Calculated properties

With r²SCAN, we obtain for the (100) surface plane of rhodium zinc antimonide Rh4Zn3Sb (I4/mmm) (8.6 Å thick layer) an average nearest-neighbor distance ⟨dNN⟩ of 2.571 Å, a slab thickness d between the centres of the outermost atoms of 6.885 Å and a minimum distance between any two atoms of 2.539 Å.